LDA (VWN) run on Al3GaH12 in R-3m (remark: doubtful: it includes the strain energy of another functional's geometry) finished: ΔE_mix vs. Fd-3m AlH3 and Fd-3m GaH3 = 10.01 meV/atom